Compound	System	Functional	Remark	Result
near-interfacial O_i defect in an a-Al2O3/a-InGaZnO4 stack	2.3 Å from interface 1 in a-InGaZnO4, bonded to 2 O for q = +2 and to 2 Ga + 1 Zn for q = -2	DFT-HSE06	one site in one model; a metastable level; includes a wider rearrangement of the stack; the defect moves or rebonds away from this site; not converged with the cell's size; this method missed its lab check	E(-1/-2) − E_V, with E_V of amorphous InGaZnO4 1.52 eV; (-1/-2) charge transition level below the CBM of amorphous InGaZnO4 1.11 eV; E(-1/-2) − E_V, with E_V of amorphous Al2O3 1.10 eV; (-1/-2) charge transition level below the CBM of amorphous Al2O3 4.33 eV
V_O–N complex near the a-SiO2/a-InGaZnO4 interface, model 2	a-InGaZnO4 side of interface 1, d = 2.3 Å	TASK	one site in one model; the glass itself may hold the carrier; includes a wider rearrangement of the stack; the same calculation in HSE06 missed its lab check	E(+2/+1) − E_V, with E_V of amorphous InGaZnO4 0.65 eV
near-interfacial H_i defect in an a-HfO2/a-InGaZnO4 stack	depth of 5.2 Å in amorphous HfO2 from interface 1, 1 O neighbor(s) in charge state +1, 2 Hf neighbor(s) in charge state -1	DFT-HSE06	one site in one model; one charge is only metastable; not converged with the cell's size; this method missed its lab check	E(+1/-1) − E_V, with E_V of amorphous InGaZnO4 4.19 eV; (+1/-1) charge transition level below the CBM of amorphous InGaZnO4 -1.57 eV; E(+1/-1) − E_V, with E_V of amorphous HfO2 3.79 eV; (+1/-1) charge transition level below the CBM of amorphous HfO2 1.76 eV